Relaxed structures from a DFT study of these cases:
- tricarbonyl(trimethylenemethane)ruthenium adsorbed on a full inhibitor layer of diethyl disulfide (bound by Et2S2 → 2 C2H5S*; 2.5 per nm²) on bare Ru(0001)
- the reaction Ru(tmm)(CO)3 → Ru(tmm)(CO)2* + CO* (Ru(tmm)(CO)3 = tricarbonyl(trimethylenemethane)ruthenium) at a full inhibitor layer of diethyl disulfide (bound by Et2S2 → 2 C2H5S*; 2.5 per nm²) on bare Ru(0001)
- the reaction Ru(tmm)(CO)3 → C7H5O3Ru* + H* (by C-H scission; Ru(tmm)(CO)3 = tricarbonyl(trimethylenemethane)ruthenium) at a full inhibitor layer of diethyl disulfide (bound by Et2S2 → 2 C2H5S*; 2.5 per nm²) on bare Ru(0001)
- the reaction [C2H5S]* + Ru(tmm)(CO)3 → [C2H5S]Ru(tmm)(CO)2* + CO (Ru(tmm)(CO)3 = tricarbonyl(trimethylenemethane)ruthenium) at a full inhibitor layer of diethyl disulfide (bound by Et2S2 → 2 C2H5S*; 2.5 per nm²) on bare Ru(0001)
- tricarbonyl(trimethylenemethane)ruthenium adsorbed on a full inhibitor layer of diethyl disulfide (bound by Et2S2 → 2 C2H5S*; 2.5 per nm²), less one molecule per cell, on bare Ru(0001)
- the reaction Ru(tmm)(CO)3 → Ru(tmm)(CO)2* + CO* (Ru(tmm)(CO)3 = tricarbonyl(trimethylenemethane)ruthenium) at a full inhibitor layer of diethyl disulfide (bound by Et2S2 → 2 C2H5S*; 2.5 per nm²), less one molecule per cell, on bare Ru(0001)

They can include metastable forms and reference structures, such as a clean host or a free molecule. Learned potentials proposed many of the starting structures, and made any amorphous part.

A slab (C23H46O3Ru101S8), relaxed in r2SCAN+rVV10 with the first 50 atoms held:
181
Lattice="13.485 0 0 -6.7425 11.6784 0 0 0 30" pbc="T T F"
Ru 0 1.557 6
Ru 2.697 1.557 6
Ru 5.394 1.557 6
Ru 8.091 1.557 6
Ru 10.788 1.557 6
Ru -1.349 3.893 6
Ru 1.348 3.893 6
Ru 4.045 3.893 6
Ru 6.742 3.893 6
Ru 9.439 3.893 6
Ru -2.697 6.229 6
Ru 0 6.229 6
Ru 2.697 6.229 6
Ru 5.394 6.229 6
Ru 8.091 6.229 6
Ru -4.046 8.564 6
Ru -1.349 8.564 6
Ru 1.348 8.564 6
Ru 4.045 8.564 6
Ru 6.742 8.564 6
Ru -5.394 10.9 6
Ru -2.697 10.9 6
Ru 0 10.9 6
Ru 2.697 10.9 6
Ru 5.394 10.9 6
Ru 1.348 0.779 8.126
Ru 4.045 0.779 8.126
Ru 6.742 0.779 8.126
Ru 9.439 0.779 8.126
Ru 12.136 0.779 8.126
Ru 0 3.114 8.126
Ru 2.697 3.114 8.126
Ru 5.394 3.114 8.126
Ru 8.091 3.114 8.126
Ru 10.788 3.114 8.126
Ru -1.349 5.45 8.126
Ru 1.348 5.45 8.126
Ru 4.045 5.45 8.126
Ru 6.742 5.45 8.126
Ru 9.439 5.45 8.126
Ru -2.697 7.786 8.126
Ru 0 7.786 8.126
Ru 2.697 7.786 8.126
Ru 5.394 7.786 8.126
Ru 8.091 7.786 8.126
Ru -4.046 10.121 8.126
Ru -1.349 10.121 8.126
Ru 1.348 10.121 8.126
Ru 4.045 10.121 8.126
Ru 6.742 10.121 8.126
Ru -0.012 1.562 10.193
Ru 2.678 1.566 10.238
Ru 5.394 1.572 10.245
Ru 6.719 3.9 10.223
Ru 9.441 3.896 10.248
Ru -2.691 6.231 10.23
Ru 0.002 6.215 10.237
Ru 8.096 6.225 10.224
Ru -4.035 8.579 10.231
Ru -1.35 8.571 10.241
Ru 6.736 8.562 10.228
Ru -2.707 10.901 10.23
Ru -0.005 10.892 10.232
Ru 2.705 10.895 10.233
Ru 8.064 1.568 10.253
Ru 10.817 1.553 10.257
Ru -1.329 3.871 10.26
Ru 1.334 3.871 10.266
Ru 4.059 3.88 10.28
Ru 2.696 6.234 10.251
Ru 5.376 6.235 10.253
Ru 1.373 8.558 10.266
Ru 4.033 8.56 10.252
Ru -5.399 10.907 10.25
Ru 5.397 10.921 10.273
Ru 8.083 7.789 12.241
Ru 4.031 0.819 12.263
Ru 6.736 0.774 12.305
Ru 9.441 0.779 12.282
Ru 2.687 3.128 12.322
Ru 8.111 3.123 12.288
Ru 10.735 3.097 12.313
Ru 6.737 5.432 12.299
Ru -1.38 5.456 12.297
Ru 1.362 5.465 12.291
Ru 4.043 5.483 12.295
Ru 9.427 5.475 12.306
Ru -2.694 7.796 12.29
Ru -0.02 7.771 12.297
Ru 5.419 7.754 12.333
Ru -4.019 10.138 12.307
Ru -1.395 10.111 12.305
Ru 4 10.092 12.301
Ru 6.738 10.102 12.306
Ru 1.323 10.156 12.294
Ru 1.346 0.772 12.365
Ru 12.099 0.735 12.488
Ru 0.011 3.126 12.521
Ru 5.391 3.163 12.603
Ru 2.716 7.772 12.631
S -0.066 10.825 14.014
C 1.587 -0.001 14.144
S 9.359 2.498 14.11
S -2.645 6.346 14.067
S 1.269 6.792 14.144
S 6.897 8.414 14.074
S 4.038 2.114 14.15
C -0.06 3.669 14.304
S 3.143 9.345 14.314
C 11.747 0.467 14.423
S 6.341 4.423 14.366
O -4.414 10.84 14.62
Ru 0.126 1.289 14.742
H 4.574 6.037 14.734
O 10.932 0.121 15.214
O -0.134 4.398 15.229
H 8.754 7.451 15.185
H 5.798 1.086 15.315
H 4.15 4.423 15.306
C 4.934 5.179 15.317
H 9.081 4.46 15.41
H 7.276 6.582 15.535
C 7.73 7.571 15.525
H 5.198 9.529 15.509
H -1.172 7.403 15.58
H 4.597 7.88 15.559
H -2.778 8.145 15.645
C 4.805 1.363 15.664
C 9.542 3.501 15.651
H 2.145 5.249 15.725
C -2.239 7.196 15.676
C 4.314 8.922 15.685
H 0.545 9.266 15.655
H 4.218 0.453 15.812
H 10.616 3.64 15.767
C 1.947 6.316 15.819
C 0.079 10.248 15.762
H 2.888 6.852 15.898
H -0.943 10.13 16.13
H 1.869 11.392 16.104
H 2.374 1.353 16.43
C 1.469 1.942 16.384
H 1.576 3.018 16.455
H -5.682 11.02 16.524
C -6.577 11.622 16.498
C -0.928 2.062 16.649
C 0.918 11.188 16.597
H 7.831 2.703 16.678
C 5.298 5.566 16.749
H 5.969 11.116 16.681
H 7.152 0.457 16.767
C 0.263 1.325 16.832
H 11.613 1.563 16.813
C 8.9 2.838 16.845
H 5.621 3.014 16.77
H -0.896 3.136 16.75
H 5.567 6.616 16.842
C 4.871 2.238 16.894
H -2.022 5.426 16.895
H 0.129 6.008 16.937
C -2.566 6.371 16.9
C 7.66 8.284 16.854
H -5.148 9.136 16.873
H 9.342 1.862 17.049
H 9.852 6.15 16.959
C 1.031 6.611 16.985
H 0.751 7.664 17.034
C 3.715 9.212 17.045
H 3.918 2.709 17.132
H 6.146 4.983 17.12
H 6.658 8.642 17.093
H 2.742 8.737 17.179
H 3.591 10.285 17.188
H 4.455 5.381 17.42
H 7.964 7.595 17.648
H 1.123 10.737 17.572
H 9.034 3.467 17.731
H 5.16 1.625 17.754
H -2.285 6.923 17.801
H 4.379 8.839 17.832
H 1.555 6.367 17.914

A slab (C16H40Ru100S8), relaxed in r2SCAN+rVV10 with the first 50 atoms held:
164
Lattice="13.485 0 0 -6.7425 11.6784 0 0 0 25" pbc="T T F"
Ru 0 1.557 6
Ru 2.697 1.557 6
Ru 5.394 1.557 6
Ru 8.091 1.557 6
Ru 10.788 1.557 6
Ru -1.349 3.893 6
Ru 1.348 3.893 6
Ru 4.045 3.893 6
Ru 6.742 3.893 6
Ru 9.439 3.893 6
Ru -2.697 6.229 6
Ru 0 6.229 6
Ru 2.697 6.229 6
Ru 5.394 6.229 6
Ru 8.091 6.229 6
Ru -4.046 8.564 6
Ru -1.349 8.564 6
Ru 1.348 8.564 6
Ru 4.045 8.564 6
Ru 6.742 8.564 6
Ru -5.394 10.9 6
Ru -2.697 10.9 6
Ru 0 10.9 6
Ru 2.697 10.9 6
Ru 5.394 10.9 6
Ru 1.348 0.779 8.126
Ru 4.045 0.779 8.126
Ru 6.742 0.779 8.126
Ru 9.439 0.779 8.126
Ru 12.136 0.779 8.126
Ru 0 3.114 8.126
Ru 2.697 3.114 8.126
Ru 5.394 3.114 8.126
Ru 8.091 3.114 8.126
Ru 10.788 3.114 8.126
Ru -1.349 5.45 8.126
Ru 1.348 5.45 8.126
Ru 4.045 5.45 8.126
Ru 6.742 5.45 8.126
Ru 9.439 5.45 8.126
Ru -2.697 7.786 8.126
Ru 0 7.786 8.126
Ru 2.697 7.786 8.126
Ru 5.394 7.786 8.126
Ru 8.091 7.786 8.126
Ru -4.046 10.121 8.126
Ru -1.349 10.121 8.126
Ru 1.348 10.121 8.126
Ru 4.045 10.121 8.126
Ru 6.742 10.121 8.126
Ru 2.692 1.56 10.239
Ru 10.798 1.554 10.241
Ru -1.331 3.885 10.232
Ru 1.341 3.886 10.236
Ru 6.723 3.891 10.243
Ru -2.694 6.224 10.228
Ru 0 6.225 10.246
Ru 2.699 6.237 10.249
Ru 8.096 6.225 10.239
Ru -4.052 8.566 10.234
Ru -1.346 8.569 10.248
Ru 6.742 8.57 10.239
Ru -5.399 10.903 10.247
Ru -2.709 10.894 10.226
Ru -0.003 10.895 10.236
Ru 2.705 10.882 10.238
Ru 5.396 10.914 10.232
Ru -0.007 1.566 10.256
Ru 5.391 1.574 10.252
Ru 8.067 1.564 10.26
Ru 4.061 3.884 10.274
Ru 9.441 3.9 10.254
Ru 5.384 6.237 10.263
Ru 1.372 8.559 10.27
Ru 4.047 8.565 10.258
Ru 1.308 0.778 12.291
Ru 3.99 0.802 12.29
Ru 6.732 0.777 12.32
Ru 9.484 0.763 12.294
Ru 12.18 0.774 12.296
Ru -0.001 3.101 12.292
Ru 2.634 3.102 12.338
Ru 8.133 3.104 12.317
Ru 10.788 3.068 12.305
Ru -1.343 5.425 12.318
Ru 6.747 5.444 12.312
Ru 1.334 5.471 12.286
Ru 4.059 5.499 12.298
Ru 9.434 5.48 12.322
Ru 5.397 7.746 12.31
Ru -2.691 7.8 12.299
Ru -0.019 7.771 12.297
Ru 8.076 7.814 12.308
Ru -4.023 10.141 12.271
Ru -1.41 10.11 12.319
Ru 1.321 10.149 12.303
Ru 4.038 10.106 12.314
Ru 6.763 10.146 12.341
Ru 5.409 3.171 12.64
Ru 2.734 7.766 12.661
S -0.08 10.831 14.021
S 3.904 2.181 14.102
S 9.483 2.335 14.089
S -2.615 6.317 14.056
S 1.36 6.684 14.225
S 7.242 8.846 14.219
S 6.524 4.369 14.348
S 3.183 9.407 14.326
H 4.8 5.994 14.845
H -4.138 9.865 14.904
H 2.645 4.868 15.104
H 9.854 4.215 15.43
C -5.058 9.597 15.439
H -5.901 11.581 15.396
H 5.031 0.647 15.491
H 0.227 4.301 15.48
C 5.359 5.277 15.456
H 4.639 7.849 15.482
C 1.968 5.568 15.591
H -2.685 8.107 15.627
C 4.178 1.291 15.702
C 9.989 3.159 15.664
C -2.242 7.115 15.699
H -1.154 7.221 15.697
C 4.273 8.846 15.712
H 0.556 9.325 15.737
H 5.128 9.52 15.712
H 3.284 0.674 15.796
H 11.056 2.956 15.775
C 0.045 10.291 15.785
H 4.657 4.546 15.854
H 6.842 6.688 16.138
H -4.828 8.794 16.147
H -0.979 10.145 16.135
C -5.683 10.794 16.125
H 1.795 11.473 16.139
C 0.799 4.849 16.234
H 2.521 6.192 16.298
H 7.038 0.599 16.597
C 6.158 5.947 16.558
H 6.866 10.522 16.618
C 0.812 11.316 16.585
H 8.107 2.85 16.659
H 0.127 5.543 16.743
H 5.338 2.731 16.819
H 9.644 6.172 16.807
C 4.403 2.176 16.906
C 9.173 2.731 16.861
C -2.763 6.335 16.885
H -5.011 11.192 16.891
H 3.584 2.887 17.042
H 1.168 4.132 16.973
H -2.277 5.361 16.967
H 2.59 8.315 16.978
C 3.511 8.902 17.022
H 9.364 1.693 17.132
H 6.746 5.208 17.11
H 5.495 6.452 17.267
H 3.237 9.927 17.272
H 0.943 10.981 17.618
H 9.43 3.358 17.721
H 4.46 1.557 17.806
H -2.569 6.889 17.808
H 4.127 8.509 17.836

A slab (C16H40Ru100S8), relaxed in r2SCAN+rVV10 with the first 50 atoms held:
164
Lattice="13.485 0 0 -6.7425 11.6784 0 0 0 25" pbc="T T F"
Ru 0 1.557 6
Ru 2.697 1.557 6
Ru 5.394 1.557 6
Ru 8.091 1.557 6
Ru 10.788 1.557 6
Ru -1.349 3.893 6
Ru 1.348 3.893 6
Ru 4.045 3.893 6
Ru 6.742 3.893 6
Ru 9.439 3.893 6
Ru -2.697 6.229 6
Ru 0 6.229 6
Ru 2.697 6.229 6
Ru 5.394 6.229 6
Ru 8.091 6.229 6
Ru -4.046 8.564 6
Ru -1.349 8.564 6
Ru 1.348 8.564 6
Ru 4.045 8.564 6
Ru 6.742 8.564 6
Ru -5.394 10.9 6
Ru -2.697 10.9 6
Ru 0 10.9 6
Ru 2.697 10.9 6
Ru 5.394 10.9 6
Ru 1.348 0.779 8.126
Ru 4.045 0.779 8.126
Ru 6.742 0.779 8.126
Ru 9.439 0.779 8.126
Ru 12.136 0.779 8.126
Ru 0 3.114 8.126
Ru 2.697 3.114 8.126
Ru 5.394 3.114 8.126
Ru 8.091 3.114 8.126
Ru 10.788 3.114 8.126
Ru -1.349 5.45 8.126
Ru 1.348 5.45 8.126
Ru 4.045 5.45 8.126
Ru 6.742 5.45 8.126
Ru 9.439 5.45 8.126
Ru -2.697 7.786 8.126
Ru 0 7.786 8.126
Ru 2.697 7.786 8.126
Ru 5.394 7.786 8.126
Ru 8.091 7.786 8.126
Ru -4.046 10.121 8.126
Ru -1.349 10.121 8.126
Ru 1.348 10.121 8.126
Ru 4.045 10.121 8.126
Ru 6.742 10.121 8.126
Ru 2.702 1.554 10.231
Ru 5.389 1.559 10.246
Ru 8.094 1.56 10.233
Ru 1.361 3.894 10.24
Ru 4.045 3.898 10.248
Ru 6.748 3.9 10.249
Ru -2.7 6.223 10.227
Ru 2.715 6.24 10.215
Ru 8.089 6.217 10.239
Ru -4.045 8.558 10.249
Ru 1.349 8.552 10.25
Ru 4.042 8.572 10.235
Ru -2.692 10.895 10.246
Ru -0.001 10.9 10.241
Ru 5.389 10.901 10.234
Ru -0.002 1.549 10.274
Ru 10.795 1.557 10.263
Ru -1.357 3.915 10.283
Ru 9.451 3.895 10.274
Ru -0.009 6.214 10.254
Ru 5.407 6.222 10.26
Ru -1.35 8.552 10.252
Ru 6.737 8.562 10.253
Ru -5.39 10.909 10.255
Ru 2.706 10.904 10.25
Ru 1.342 0.783 12.331
Ru 4.067 0.763 12.318
Ru 6.698 0.763 12.308
Ru 9.42 0.763 12.321
Ru 0.018 3.116 12.298
Ru 2.737 3.14 12.328
Ru 8.075 3.136 12.333
Ru 5.399 3.168 12.282
Ru 4.066 5.416 12.282
Ru 6.743 5.432 12.302
Ru 9.385 5.436 12.336
Ru 1.393 5.454 12.279
Ru 5.403 7.744 12.33
Ru -2.688 7.819 12.31
Ru 0.002 7.837 12.329
Ru 2.703 7.767 12.312
Ru 8.042 7.783 12.322
Ru -4.034 10.106 12.321
Ru -1.355 10.133 12.271
Ru 1.31 10.104 12.306
Ru 4.05 10.128 12.321
Ru 6.779 10.131 12.303
Ru 12.127 0.768 12.351
Ru 10.818 3.067 12.362
Ru -1.294 5.443 12.551
S 2.776 1.587 14.031
S 8.019 1.554 14.001
S -2.846 6.306 13.995
S 4.021 8.561 14.019
S 0.28 4.775 14.111
S 8.038 9.318 14.086
S 11.365 1.768 14.331
S 0.424 9.093 14.282
H -1.084 10.911 14.903
H -1.893 9.337 15.01
H 0.125 2.074 15.237
H 5.394 2.145 15.217
C -0.971 9.877 15.246
H 2.749 5.666 15.392
H 0.456 6.686 15.527
C -0.879 2.228 15.631
H 4.401 3.555 15.574
H 6.266 9.896 15.578
H 2.485 10.546 15.604
H 9.048 3.696 15.66
C 0.62 5.622 15.72
C 3.383 1.658 15.782
C 8.164 1.754 15.835
H -1.019 3.294 15.812
C -2.783 6.137 15.828
C 3.614 8.738 15.823
C 7.259 9.489 15.766
H 4.196 10.821 15.846
C 4.614 2.529 15.881
H 7.305 3.74 15.885
H -2.647 5.071 16.024
H 8.552 6.217 15.997
H 2.731 8.118 15.982
H 3.588 0.619 16.053
H 9.086 1.231 16.096
C 3.36 10.191 16.15
C 8.218 3.224 16.189
C 2.04 5.328 16.153
H -1.896 6.683 16.153
H -4.121 7.763 16.243
H 7.166 8.472 16.152
H -5.327 11.385 16.224
H 7.308 1.233 16.27
H 2.191 4.258 16.302
H 2.548 2.025 16.385
H -0.111 5.252 16.443
C 9.432 6.692 16.435
H 4.461 8.313 16.365
H 12.523 0.365 16.723
C -0.64 9.815 16.727
C -5.396 10.386 16.656
H -4.382 9.998 16.78
C 12.357 1.428 16.893
H 4.996 2.538 16.907
H 0.287 10.35 16.947
H 2.259 5.839 17.095
H -0.514 8.781 17.06
H 3.189 10.318 17.224
H 11.333 1.556 17.252
H 8.358 3.352 17.267
H -1.444 10.265 17.317
H 9.423 6.531 17.516
H -5.855 10.471 17.645
H -0.447 1.755 17.685

A slab (C23H46O3Ru101S8), relaxed in r2SCAN+rVV10 with the first 50 atoms held:
181
Lattice="13.485 0 0 -6.7425 11.6784 0 0 0 30" pbc="T T F"
Ru 0 1.557 6
Ru 2.697 1.557 6
Ru 5.394 1.557 6
Ru 8.091 1.557 6
Ru 10.788 1.557 6
Ru -1.349 3.893 6
Ru 1.348 3.893 6
Ru 4.045 3.893 6
Ru 6.742 3.893 6
Ru 9.439 3.893 6
Ru -2.697 6.229 6
Ru 0 6.229 6
Ru 2.697 6.229 6
Ru 5.394 6.229 6
Ru 8.091 6.229 6
Ru -4.046 8.564 6
Ru -1.349 8.564 6
Ru 1.348 8.564 6
Ru 4.045 8.564 6
Ru 6.742 8.564 6
Ru -5.394 10.9 6
Ru -2.697 10.9 6
Ru 0 10.9 6
Ru 2.697 10.9 6
Ru 5.394 10.9 6
Ru 1.348 0.779 8.126
Ru 4.045 0.779 8.126
Ru 6.742 0.779 8.126
Ru 9.439 0.779 8.126
Ru 12.136 0.779 8.126
Ru 0 3.114 8.126
Ru 2.697 3.114 8.126
Ru 5.394 3.114 8.126
Ru 8.091 3.114 8.126
Ru 10.788 3.114 8.126
Ru -1.349 5.45 8.126
Ru 1.348 5.45 8.126
Ru 4.045 5.45 8.126
Ru 6.742 5.45 8.126
Ru 9.439 5.45 8.126
Ru -2.697 7.786 8.126
Ru 0 7.786 8.126
Ru 2.697 7.786 8.126
Ru 5.394 7.786 8.126
Ru 8.091 7.786 8.126
Ru -4.046 10.121 8.126
Ru -1.349 10.121 8.126
Ru 1.348 10.121 8.126
Ru 4.045 10.121 8.126
Ru 6.742 10.121 8.126
Ru -0.001 1.552 10.235
Ru 2.716 1.559 10.237
Ru 5.4 1.563 10.238
Ru 8.098 1.553 10.246
Ru 10.8 1.561 10.235
Ru 1.37 3.895 10.244
Ru -2.694 6.22 10.231
Ru 2.698 6.236 10.219
Ru 8.095 6.22 10.239
Ru 1.36 8.552 10.248
Ru 4.039 8.565 10.229
Ru 6.745 8.567 10.241
Ru -5.39 10.904 10.23
Ru -2.685 10.906 10.248
Ru -0.004 10.885 10.218
Ru 5.397 10.911 10.219
Ru -1.349 3.912 10.278
Ru 4.064 3.896 10.251
Ru 6.733 3.883 10.267
Ru 9.451 3.903 10.258
Ru -0.005 6.217 10.257
Ru 5.385 6.229 10.254
Ru -1.354 8.547 10.264
Ru -4.034 8.554 10.256
Ru 2.694 10.906 10.254
Ru 1.354 0.79 12.285
Ru 4.068 0.755 12.33
Ru 6.767 0.789 12.27
Ru 9.457 0.761 12.322
Ru 12.15 0.77 12.302
Ru 0.036 3.094 12.293
Ru 2.727 3.089 12.317
Ru 8.133 3.104 12.314
Ru 10.784 3.09 12.323
Ru 1.345 5.432 12.327
Ru 6.738 5.478 12.311
Ru 9.438 5.454 12.303
Ru -2.688 7.796 12.324
Ru 0.004 7.822 12.321
Ru 2.727 7.799 12.343
Ru 5.405 7.796 12.306
Ru 8.072 7.808 12.305
Ru -4.016 10.099 12.306
Ru -1.315 10.107 12.312
Ru 1.339 10.147 12.3
Ru 4.056 10.127 12.284
Ru 6.771 10.148 12.296
Ru 4.117 5.407 12.372
Ru 5.441 3.174 12.551
Ru -1.323 5.431 12.55
H 2.694 6.176 13.319
S 2.653 1.481 14.043
C 5.311 4.898 13.957
S 4.017 8.678 14.041
S 8.031 9.353 14.039
S 10.9 1.559 14.097
S 6.839 2.117 14.091
S 0.19 4.667 14.123
H 6.334 5.532 14.057
S -0.099 9.286 14.137
S -2.896 6.097 14.16
H 5.944 0.318 15.346
C 5.195 4.457 15.337
H 3.082 4.045 15.359
H -2.155 4.246 15.448
H -0.738 2.142 15.454
H 9.572 4.367 15.466
H -1.749 8.274 15.518
H 2.154 8.963 15.451
H 12.339 0.425 15.619
H 1.07 0.668 15.613
C 11.934 1.438 15.648
C 10.497 4.923 15.629
C 6.447 1.229 15.668
H 1.314 6.085 15.67
H 6.538 8.675 15.733
C 3.215 8.852 15.681
C -1.104 9.138 15.698
H -1.728 10.03 15.722
C 2.063 1.088 15.766
C 0.367 5.548 15.75
H -0.448 6.271 15.752
C 7.546 9.091 15.789
H 8.386 0.322 15.858
C 3.995 3.939 15.94
H 7.198 5.054 15.91
H -3.634 10.898 15.876
H 3.627 10.936 15.878
H 8.469 7.18 15.951
H 5.749 1.865 16.209
C 6.318 4.512 16.25
H 3.394 7.892 16.166
H 1.973 2.046 16.279
H 7.506 10.075 16.26
C 7.721 0.968 16.434
C 8.521 8.149 16.447
H -3.938 8.514 16.362
C 2.982 0.123 16.475
H 4.06 3.006 16.492
C 3.755 10.023 16.46
H 8.248 1.902 16.641
H 3.965 0.561 16.653
H 4.813 9.903 16.7
H 6.561 3.631 16.833
C 11.204 1.726 16.941
H 10.702 2.693 16.916
H -0.524 3.928 16.882
C 0.332 4.601 16.928
H 0.375 8.109 16.911
C -0.25 9.001 16.937
H 1.245 4.006 16.975
C -2.928 5.573 16.997
H -2.151 6.337 17.062
H 0.404 9.864 17.066
H 10.458 0.967 17.164
Ru 4.676 5.585 17.239
H 9.61 6.028 17.275
H 7.497 0.485 17.389
H 3.207 10.124 17.402
H -4.186 11.52 17.443
H 8.28 8.024 17.503
H -2.698 4.814 17.75
H 11.923 1.74 17.766
C 3.027 6.353 17.788
H -0.892 8.933 17.821
H 0.265 5.171 17.856
C 5.563 7.154 17.872
O 2.092 6.825 18.28
O 6.009 8.079 18.401
C 4.886 4.486 18.747
O 5.037 3.832 19.682

A slab (C23H46O3Ru101S8), relaxed in r2SCAN+rVV10 with the first 50 atoms held:
181
Lattice="13.485 0 0 -6.7425 11.6784 0 0 0 30" pbc="T T F"
Ru 0 1.557 6
Ru 2.697 1.557 6
Ru 5.394 1.557 6
Ru 8.091 1.557 6
Ru 10.788 1.557 6
Ru -1.349 3.893 6
Ru 1.348 3.893 6
Ru 4.045 3.893 6
Ru 6.742 3.893 6
Ru 9.439 3.893 6
Ru -2.697 6.229 6
Ru 0 6.229 6
Ru 2.697 6.229 6
Ru 5.394 6.229 6
Ru 8.091 6.229 6
Ru -4.046 8.564 6
Ru -1.349 8.564 6
Ru 1.348 8.564 6
Ru 4.045 8.564 6
Ru 6.742 8.564 6
Ru -5.394 10.9 6
Ru -2.697 10.9 6
Ru 0 10.9 6
Ru 2.697 10.9 6
Ru 5.394 10.9 6
Ru 1.348 0.779 8.126
Ru 4.045 0.779 8.126
Ru 6.742 0.779 8.126
Ru 9.439 0.779 8.126
Ru 12.136 0.779 8.126
Ru 0 3.114 8.126
Ru 2.697 3.114 8.126
Ru 5.394 3.114 8.126
Ru 8.091 3.114 8.126
Ru 10.788 3.114 8.126
Ru -1.349 5.45 8.126
Ru 1.348 5.45 8.126
Ru 4.045 5.45 8.126
Ru 6.742 5.45 8.126
Ru 9.439 5.45 8.126
Ru -2.697 7.786 8.126
Ru 0 7.786 8.126
Ru 2.697 7.786 8.126
Ru 5.394 7.786 8.126
Ru 8.091 7.786 8.126
Ru -4.046 10.121 8.126
Ru -1.349 10.121 8.126
Ru 1.348 10.121 8.126
Ru 4.045 10.121 8.126
Ru 6.742 10.121 8.126
Ru 5.395 1.542 10.249
Ru 2.698 1.558 10.23
Ru 10.797 1.56 10.238
Ru 1.362 3.903 10.242
Ru 4.055 3.904 10.246
Ru 6.744 3.896 10.249
Ru 9.446 3.897 10.239
Ru -2.697 6.224 10.222
Ru 5.389 6.206 10.242
Ru 8.073 6.214 10.234
Ru -4.032 8.561 10.239
Ru 6.736 8.576 10.239
Ru -5.399 10.908 10.241
Ru -2.695 10.911 10.229
Ru -0.001 10.896 10.226
Ru 5.395 10.906 10.23
Ru 0 1.553 10.256
Ru 8.1 1.552 10.257
Ru -1.356 3.914 10.278
Ru -0.006 6.221 10.269
Ru 2.708 6.234 10.251
Ru -1.354 8.552 10.253
Ru 1.357 8.553 10.258
Ru 4.037 8.572 10.26
Ru 2.695 10.9 10.27
Ru 1.337 0.79 12.322
Ru 4.052 0.759 12.319
Ru 6.752 0.811 12.306
Ru 9.446 0.759 12.328
Ru 12.152 0.765 12.321
Ru 0.014 3.103 12.292
Ru 2.727 3.123 12.299
Ru 5.398 3.09 12.302
Ru 8.088 3.106 12.324
Ru 10.773 3.085 12.319
Ru 1.343 5.427 12.347
Ru 9.4 5.436 12.29
Ru -2.695 7.801 12.313
Ru -0.022 7.833 12.325
Ru 5.413 7.759 12.283
Ru 8.084 7.801 12.279
Ru -4.032 10.102 12.293
Ru -1.332 10.12 12.284
Ru 1.324 10.145 12.304
Ru 4.054 10.1 12.324
Ru 6.766 10.128 12.317
Ru 4.061 5.443 12.386
Ru 6.783 5.435 12.365
Ru 2.716 7.857 12.394
Ru -1.316 5.424 12.536
H 2.659 6.222 13.338
C 5.411 6.136 13.771
S 2.679 1.598 14.026
S -2.897 6.212 14.048
S -5.371 9.32 14.024
S 10.899 1.577 14.08
S 6.836 2.276 14.133
H 5.516 7.278 14.055
S -0.222 9.305 14.148
S 0.166 4.728 14.179
S 3.624 8.969 14.32
C 5.693 5.41 15.007
H 3.763 4.478 15.093
H 2.05 10.619 15.131
H 8.326 0.982 15.445
H -2.108 8.553 15.411
H -1.954 10.31 15.446
H 6.687 0.32 15.505
H 1.212 6.384 15.542
H 7.575 6.362 15.466
C 7.278 1.23 15.618
H -1.179 2.715 15.594
C 4.724 4.536 15.598
H 9.478 4.804 15.567
H -0.55 6.474 15.649
C -1.411 9.376 15.586
C 2.582 9.794 15.597
H 6.003 10.528 15.62
C -3.107 5.399 15.71
C 0.305 5.8 15.699
C 11.618 1.884 15.766
H -2.253 4.731 15.807
C 6.865 5.615 15.815
C 7.798 9.403 15.829
H -6.04 11.523 15.765
C 2.553 1.824 15.861
H 1.856 9.042 15.903
H 12.206 0.998 16.001
H 5.071 3.605 16.03
H 1.484 1.806 16.082
H 2.934 2.824 16.061
H 7.277 8.476 16.071
C 6.96 10.62 16.135
H 7.328 4.73 16.239
H 4.383 0.787 16.304
H -4.711 9.406 16.321
H -3.794 11.442 16.377
H 9.877 2.944 16.485
H 4.093 11.058 16.47
C 3.333 0.76 16.599
H -4.024 7.099 16.681
C 10.576 2.181 16.821
C 3.428 10.249 16.765
C -3.236 6.367 16.864
C -0.72 9.299 16.93
C 7.058 1.901 16.954
H 7.617 2.833 17.04
H 1.241 4.352 17
C 0.35 4.982 16.969
Ru 5.109 6.215 17.002
H -0.145 8.379 17.048
H 10.004 1.291 17.08
H 6.008 2.119 17.144
H -0.527 4.339 17.073
H -2.304 6.901 17.056
H -0.036 10.138 17.078
H 4.041 9.438 17.158
H 6.788 10.706 17.211
C 3.346 6.851 17.362
H 2.783 10.607 17.574
H 3.271 0.924 17.678
H 11.061 2.542 17.734
O 2.329 7.273 17.715
H -1.468 9.337 17.729
H 7.404 1.236 17.752
H 0.387 5.647 17.834
H 9.981 5.82 17.772
C 5.899 7.674 17.932
C 5.304 4.968 18.386
O 6.404 8.47 18.599
O 5.365 4.202 19.245
